DFT results

| compound | space group | system | theory | remark | result |
|---|---|---|---|---|---|
| Ta3W2Fe | P4/mmm | neutral W vacancy, 24-atom cell, from the pure elements | MS-B86bl | doubtful: it includes the strain energy of another functional's geometry | E_f 3.11 eV |
| K2MgCl2I2 | #139 | S dopant on a Cl site (S_Cl), 1 in every 10 substituted | HSE06 | - | unit-cell parameter a 5.067 Å; lattice parameter c 17.88 Å; mean distance between the dopant and its 2 nearest neighbours 2.498 Å; relative variation of the volume per atom 0.300 % |
| (11-20) PtPdNi2 surface | #166 | 8.0 Å thick | r²SCAN | - | work function φ 4.72 eV |
| Mg9In4 | #87 | neutral Mg-on-In antisite (Mg_In), 39-atom host supercell, Mg-rich regime | r²SCAN | - | E_f 0.04 eV |
| (1 0 0) BaZnAl3 surface | #119 | 13.4 Å thick | MS0 | - | calculated band gap 0.00 eV |
| Ni4Zn3Ge | I4/mmm | - | MACE-MPA-0 (machine-learned potential) | - | VRH shear modulus G 51.73 GPa; Hill Young's modulus E_H 138.8 GPa; elastic stiffness c11 210.8 GPa; elastic stiffness c12 86.82 GPa; elastic stiffness c13 136.7 GPa; elastic stiffness c33 167.9 GPa |
| Cu3Au-type VPt3 | - | Nb dopant on a vanadium site (Nb_V), 1 in every 8 substituted | PET-OMat-S (machine-learned potential) | - | substitution energy -0.51 eV |
| Ba3ScTa2O9 | P-3m1 | neutral O interstitial, 30-atom cell | r²SCAN | - | N(E) within ~0.4 eV of E_F 0.000 states/eV per atom |
| ScZrRuIr | #216 | - | optB88-vdW | without LO-TO splitting | ω_max(Γ) 257 cm-1 |
| Pb4CdSeSTe3 | Cm | - | r²SCAN | - | hole effective mass (harmonic mean over directions) 0.209 m_e; mixing enthalpy with respect to Cm Pb4CdSe2Te3 and Cm Pb4CdS2Te3 4.051 meV atom⁻¹ |
| Y3Rh9Sn3Si2 | #189 | Sc dopant on an Y site (Sc_Y), 1 in every 6 substituted | r2SCAN+SOC | doubtful: it includes the strain energy of another functional's geometry | substitution energy 0.20 eV |
| CrSCl | #156 | 2D sheet, layer count 3 | rVV10 | - | magnetic moment per atom 1.00 μ_B/atom |